Q: What does r2SCAN meta-GGA give for Ir3Ca5O12 (P-62m, no. 189)?
A: The elongation of the crystal's equilibrium form is 1.29, the Wulff shape flatness is 1, the Wulff area ratio A_{hkl}/A_total for the dominant form is 53 %, the area-averaged γ of the equilibrium crystal shape (ECS) is 1.10 J/m^2, the energy of formation of a 5 nm nanocrystal is -2.052 eV per atom and the degree of sphericity of the equilibrium crystal habit is 0.93.

Q: What does r2SCAN+rVV10 give for CdCu2GeTe4 (I-42m, no. 121)?
A: The elongation of the crystal's equilibrium form is 1, the Wulff shape flatness is 1.138, the area-averaged γ of the equilibrium crystal shape (ECS) is 0.51 J/m^2, the energy of formation of a 5 nm nanocrystal is -0.086 eV per atom and the degree of sphericity of the equilibrium crystal habit is 0.95.

Task: estimate the r2SCAN+rVV10 result for TiAs (P63/mmc, no. 194).
Answer: elongation of the crystal's equilibrium form 1.2, Wulff shape flatness 1, Wulff area ratio A_{hkl}/A_total for the dominant form 44 %, area-averaged γ of the equilibrium crystal shape (ECS) 1.507 J/m^2, energy of formation of a 5 nm nanocrystal -0.876 eV per atom and degree of sphericity of the equilibrium crystal habit 0.94

Task: estimate the r2SCAN meta-GGA result for chalcopyrite AlCuS2.
Answer: elongation of the crystal's equilibrium form 1.29, Wulff shape flatness 1, Wulff area ratio A_{hkl}/A_total for the dominant form 54 %, area-averaged γ of the equilibrium crystal shape (ECS) 0.65 J/m^2, energy of formation of a 5 nm nanocrystal -0.873 eV per atom and degree of sphericity of the equilibrium crystal habit 0.92